Simulation summary

tetradymite (Bi$_{2}$Te$_{2}$S) by r2SCAN+D4 => density 7.26 g/cc, energy above the lowest-energy combination of other phases -11 meV atom⁻¹ [experiment: density 7.3 g/cm³ (tetradymite)]
tetragonal LaCu$_{2}$BS$_{4}$ [No. 121] by DFT (r2SCAN) => magnetization M 0.0 μB/atom
orthorhombic NaLiMg$_{2}$F$_{6}$ [No. 71] by DFT (r2SCAN) => magnetization M 0.0 μB/atom
orthorhombic Ba$_{2}$Cd$_{3}$Al [No. 26] by a learned potential, harmonic, on a structure that the potential relaxed and DFT didn't => lowest Γ-point optical phonon frequency from a machine-learned potential (negative if imaginary) 46 cm-1, highest zone-centre mode wavenumber from an ML force field neglecting LO/TO splitting 208 cm-1, lowest cell-doubling zone-boundary phonon frequency (MLIP, imaginary modes shown as negative) 28 cm-1, wavenumber of the largest imaginary mode from a machine-learned force field (written as negative, 0 if absent) 0 cm-1, maximum phonon frequency (machine-learning potential) 208 cm-1, average phonon frequency from a machine-learning interatomic potential 93 cm-1
orthorhombic BaAs [No. 62] by DFT (PBE) => magnetization M 0.0 μB/atom
Fe3Ga3O8 [C2/m] by r2SCAN+U => maximum local magnetic moment 3.95 μ_B, μ_0M_s 0.00 T, lowest energy among non-FM spin configurations, referenced to FM -7 meV per magnetic atom
tetragonal K$_{5}$Cu$_{3}$Br$_{9}$ [No. 107] by r2SCAN+rVV10 => volume 29 A^3/atom
tetragonal Tl$_{2}$Pt$_{3}$O$_{4}$ [No. 139] by rev-vdW-DF2 => volume 19 A^3/atom